At the optB88-vdW//r²SCAN+rVV10 level, the reaction O-[C4H12NSi]* + Ru(acac)3 → O-Ru(acac)2* + [C4H12NSi]acac (Ru(acac)3 = tris(acetylacetonato)ruthenium) at a full inhibitor layer of bis(dimethylamino)dimethylsilane (bound by SiMe2(NMe2)2 + H* → SiC4H12N* + C2H7N; 0.7 per nm²) on methylated a-SiO2 (SiOCH model) with 2.8 Si-CH3 and 1.4 OH per nm² (1.45 nm² cell) (remark: not checked against measurements; a higher saddle may lie on the way; one patch of a glass that a learned potential made; the slab may have a lower form) shows a transition-state energy (relative to the separated reactants) of 2.21 eV. At the r²SCAN+rVV10 level, the reaction HfCp(NMe2)3 → Hf(C5H5)(NMe2)2* + NMe2* (HfCp(NMe2)3 = (cyclopentadienyl)tris(dimethylamido)hafnium) at a full inhibitor layer of butanoic acid (bound by nPrCOOH → C4H7O2* + ½ H2; 6.3 per nm²) on pristine Ru(0001) (1.57 nm² cell) (remark: not checked against measurements; a surface atom is drawn up, over an unknown barrier; an inhibitor lifts off the surface, over an unknown barrier; from a constrained structure, not a true saddle; includes a rearrangement of the surface; its electronic state is in doubt; the inhibitors move aside, over an unknown barrier) shows a transition-state energy (relative to the separated reactants) of 6.01 eV, an activation barrier (from the adsorbed state) of 6.63 eV and a shift of the transition-state energy by the inhibitor (inhibited less uninhibited surface, each at its best site) of 8.49 eV. At the HSE06-D3(BJ)//r²SCAN+rVV10 level, the reaction [C4H10N]H* + Ru(EtCp)2 → [C4H10N]Ru(EtCp)* + EtCpH (Ru(EtCp)2 = bis(ethylcyclopentadienyl)ruthenium) at a full inhibitor layer of butylamine (bound by BuNH2 → C4H11N*; 1.7 per nm²), less one molecule per cell, on NH2/NH-terminated amorphous Si3N4 (4.3 NH2/nm², 4.3 NH/nm²) (1.16 nm² cell) (remark: not checked against measurements; from a constrained structure, not a true saddle; its edge-sharing tetrahedra may be unusually reactive; one patch of a glass that a learned potential made; the slab has a lower form) shows a transition-state energy (relative to the separated reactants) of 3.95 eV and an activation barrier (from the adsorbed state) of 5.08 eV. According to optB88-vdW//r²SCAN+rVV10, the reaction Ta(NtBu)(NMe2)3 → C10H26N4Ta* + H* (by C-H scission; Ta(NtBu)(NMe2)3 = (tert-butylimido)tris(dimethylamido)tantalum) at a full inhibitor layer of (dimethylamino)trimethylsilane (bound by SiMe3(NMe2) → SiC5H14N* + ½ H2; 2.0 per nm²) on bare W(110) (1.48 nm² cell) (remark: not checked against measurements; the inhibitors move aside, over an unknown barrier) has a transition-state energy (relative to the separated reactants) of 0.65 eV, an activation barrier (from the adsorbed state) of 1.62 eV, a shift of the transition-state energy by the inhibitor (inhibited less uninhibited surface, each at its best site) of 3.91 eV and a reaction energy (from the separated reactants to the adsorbed products) of -0.47 eV.